First-principles data

[r2SCAN] Ni2InSn [Pmm2], neutral Sn vacancy (site 3 of 3), calculated in a cell of 24 atoms: mean radial displacement of the defect's first coordination shell (positive outward) = 0.109 Å, maximum host-atom displacement = 0.368 Å
[r2SCAN] Sc4Sb2PS [P2/m], neutral Sb vacancy (site 1 of 2), calculated in a cell of 32 atoms: mean radial displacement of the defect's first coordination shell (positive outward) = 0.035 Å, maximum host-atom displacement = 0.049 Å